Simulation summary

- BaRh2Sb2 [I4/mmm]: HSE06 hybrid DFT c33 73.07 GPa, c44 37.54 GPa, Poisson's ratio (Voigt–Reuss–Hill average) 0.282, polycrystalline longitudinal sound velocity 3.778 km s⁻¹, polycrystalline transverse sound velocity 2.080 km s⁻¹, elastic Debye temperature θ_D 237.7 K
- CsCu4P3 [R-3m]: DFT (PBEsol) c33 133.0 GPa, c44 28.75 GPa, Poisson's ratio (Voigt–Reuss–Hill average) 0.315, polycrystalline longitudinal sound velocity 4.429 km s⁻¹, polycrystalline transverse sound velocity 2.303 km s⁻¹, elastic Debye temperature θ_D 293.1 K
- ScHf2B6 [P6/mmm]: r2SCAN meta-GGA c33 457.2 GPa, c44 250.0 GPa, Poisson's ratio (Voigt–Reuss–Hill average) 0.118, polycrystalline longitudinal sound velocity 8.085 km s⁻¹, polycrystalline transverse sound velocity 5.320 km s⁻¹, elastic Debye temperature θ_D 807.5 K
- YNiZn4 [P-6m2]: DFT (PBEsol) c33 208.2 GPa, c44 57.21 GPa, Drude ħω_p (rms average over x, y and z) 4.652 eV, Drude plasma frequency for light polarized in the basal plane 4.308 eV, c-axis Drude plasma frequency 5.273 eV, product of resistivity and electron mean free path, averaged over directions 12.01 10⁻¹⁶ Ω m²
- V2NiSi2 [P4/mbm]: HSE06 hybrid DFT c33 265.7 GPa, c44 159.8 GPa, Poisson's ratio (Voigt–Reuss–Hill average) 0.258, polycrystalline longitudinal sound velocity 7.864 km s⁻¹, polycrystalline transverse sound velocity 4.492 km s⁻¹, elastic Debye temperature θ_D 644.3 K
- CdCN2 [I-42d]: DFT (PBEsol) c33 151.2 GPa, c44 13.63 GPa, Poisson's ratio (Voigt–Reuss–Hill average) 0.392, polycrystalline longitudinal sound velocity 4.198 km s⁻¹, polycrystalline transverse sound velocity 1.768 km s⁻¹, elastic Debye temperature θ_D 233.2 K
- Ag3TiRh4 [P4/mmm]: DFT (PBEsol) c33 238.7 GPa, c44 88.55 GPa, Poisson's ratio (Voigt–Reuss–Hill average) 0.344, polycrystalline longitudinal sound velocity 5.059 km s⁻¹, polycrystalline transverse sound velocity 2.468 km s⁻¹, elastic Debye temperature θ_D 336.2 K
- VCo3Ga4 [P4/mmm]: DFT (PBEsol) c33 226.0 GPa, c44 127.2 GPa, Poisson's ratio (Voigt–Reuss–Hill average) 0.309, polycrystalline longitudinal sound velocity 5.832 km s⁻¹, polycrystalline transverse sound velocity 3.063 km s⁻¹, elastic Debye temperature θ_D 445.5 K